formula	symmetry	case	observed	theory	remark	result
ordered GaTe<sub>0.25</sub>Se<sub>0.25</sub>S<sub>0.5</sub>	P3m1, no. 156	-	-	PET-OMat-S+D3(BJ) (machine-learned potential)	-	atomic volume 24 Å^3/atom
VTiSi<sub>4</sub>	P2<sub>1</sub>/m, no. 11	-	-	r2SCAN meta-GGA	-	electronic DOS in a window of about ±0.4 eV centered on the Fermi energy 0.437 states/eV per atom
ordered YInAl<sub>1.5</sub>Ga<sub>0.5</sub>O<sub>6</sub>	R3, no. 146	-	-	SevenNet-l3i5+D3(BJ) (machine-learned potential)	-	heat of formation -2.6 eV atom⁻¹
Ba2OI2	Ibam	Cl substituting for O, 1 in 10	-	r2SCAN+rVV10	doubtful: it includes the strain energy of another functional's geometry	ΔE<sub>sub</sub> 2.2 eV
TaSi<sub>2</sub>	-	slab model of the (0001) surface, about 9 Å thick, with Nb for the outermost Ta	-	DFT (PBE)	-	WF 4.1 eV
InSbTe<sub>3</sub>	R3m, no. 160	-	-	PBE+D3(BJ)	-	atomic volume 31 Å^3/atom
TaWS2Se2	P3m1	As substituting for S (next to 3 Ta), 1 in 8	-	MACE-MPA-0 (machine-learned potential)	doubtful: it includes the strain energy of another functional's geometry	ΔE<sub>sub</sub> 1.6 eV
ordered LaGa<sub>0.5</sub>Al<sub>0.5</sub>O<sub>3</sub>	R-3, no. 148	(11-20) surface, 10.8 Å film	-	MACE-MPA-0 (machine-learned potential)	-	surface energy γ 1.0 J/m^2
Cu<sub>3</sub>KS<sub>2</sub>	C2/m, no. 12	(100) surface, 19.8 Å film	-	PET-OMAD-S (machine-learned potential)	-	surface energy γ 0.5 J/m^2
Ga<sub>2</sub>InP<sub>3</sub>	I-4m2, no. 119	-	-	DFT (PBEsol)	-	atomic volume 22 Å^3/atom
WNbC<sub>2</sub>	P-6m2, no. 187	neutral W vacancy, 32-atom cell, from the pure elements	-	DFT (PBEsol)	-	formation enthalpy 3.0 eV
zinc-blende ZnS	-	(110) surface, 9.5 Å film	bulk ZnS (cubic, F-43m): band gap = 3.68 eV (298 K)	PBE+D3(BJ)	-	calculated direct band gap 2.511 eV
ZnGeN2	P3m1	neutral N interstitial, 36-atom cell	-	DFT (PBEsol)	-	max. displacement of host atoms 0.783 Å
Sn<sub>2</sub>Ni<sub>3</sub>Sb<sub>2</sub>	C2/m, no. 12	(001) surface, 15.1 Å film	-	r2SCAN meta-GGA	doubtful: it includes the strain energy of another functional's geometry	surface energy γ 0.7 J/m^2
FeTeSe	Pmn2<sub>1</sub>, no. 31	(100) surface, 5.6 Å film	-	DFT (PBEsol)	doubtful: it includes the strain energy of another functional's geometry	surface energy γ 1.1 J/m^2
Ni<sub>2</sub>Y<sub>2</sub>Ge	Immm, no. 71	(100) surface, 4.1 Å film	-	PET-OMat-S (machine-learned potential)	-	surface energy γ 1.2 J/m^2
Ga<sub>6</sub>PNAs<sub>4</sub>	Cm, no. 8	-	-	DFT (PBE)	-	mean bond length at the P site for 4-fold coordination 2.388 Å; mean bond length at the N site for 4-fold coordination 2.130 Å
zinc-blende InSb	F-43m, no. 216	(110) surface, 9.2 Å film	electron affinity = 4.59 eV (single crystal, (110) face, photoelectric threshold minus gap)	r2SCAN meta-GGA	-	electron affinity 3.8 eV
ordered TiNiGe<sub>0.5</sub>Si<sub>0.5</sub>	Pmn2<sub>1</sub>, no. 31	(100) surface, 3.7 Å film	-	DFT (PBEsol)	-	mean nearest-neighbor separation 2.361 Å; separation of the film's two opposite outermost atomic planes 2.374 Å; shortest interatomic distance 2.241 Å
NbTaC	P3m1, no. 156	Sc substitutional on Nb (site 1 of 3), 16.7% Sc	-	DFT (PBE)	-	electronic DOS in a window of about ±0.4 eV centered on the Fermi energy 0.467 states/eV per atom
tetragonal scheelite VBiO<sub>4</sub>	I4<sub>1</sub>/a, no. 88	(001) surface, 11.6 Å film	-	DFT (PBEsol)	-	surface energy γ 0.4 J/m^2
WTaCSi	P-1, no. 2	neutral W antisite on the Si site, under +1.2% of biaxial strain in the (001) plane (on the ordered crystal's own axes), 24-atom cell	-	DFT (PBEsol)	-	average outward relaxation of the first-neighbor shell around the defect 0.054 Å; max. displacement of host atoms 0.773 Å
CdTi<sub>2</sub>	I4/mmm, no. 139	(110) surface, 4.1 Å film	-	DFT (PBE)	-	mean nearest-neighbor separation 2.773 Å; separation of the film's two opposite outermost atomic planes 2.150 Å; shortest interatomic distance 2.682 Å
Ga3AlN4	Pmc21	-	Al0.25Ga0.75N (alloy): optical gap = 4.2 eV (film, nanostructure, 10 K, approximate absorption edge, waveguide layer in GaN quantum dot heterostructure, photoluminescence excitation)	DFT-LDA	-	calculated energy band gap 2.3 eV